V4C2SSe (P-6m2) by HSE06 -> single-crystal elastic constant C33 355.7 GPa, single-crystal elastic constant C44 122.4 GPa, ν_H 0.326, polycrystalline longitudinal elastic wave velocity v_l 7.189 km/s, polycrystalline transverse sound velocity 3.651 km/s, Debye temperature Θ_D from the average sound velocity 538.3 K
nickel aluminum boride (Ni8Al3B) (P422, #89) by HSE06 -> single-crystal elastic constant C33 220.7 GPa, single-crystal elastic constant C44 33.03 GPa, ν_H 0.372, polycrystalline longitudinal elastic wave velocity v_l 5.655 km/s, polycrystalline transverse sound velocity 2.556 km/s, Debye temperature Θ_D from the average sound velocity 384.7 K
NbRu5Al4 intermetallic (P4/mmm, #123) by PBEsol -> single-crystal elastic constant C33 370.6 GPa, single-crystal elastic constant C44 114.0 GPa, ν_H 0.284, polycrystalline longitudinal elastic wave velocity v_l 6.613 km/s, polycrystalline transverse sound velocity 3.630 km/s, Debye temperature Θ_D from the average sound velocity 503.4 K
Pt5Al intermetallic (P-62m, #189) by HSE06 -> single-crystal elastic constant C33 310.0 GPa, single-crystal elastic constant C44 47.32 GPa, ν_H 0.417, polycrystalline longitudinal elastic wave velocity v_l 4.081 km/s, polycrystalline transverse sound velocity 1.542 km/s, Debye temperature Θ_D from the average sound velocity 211.6 K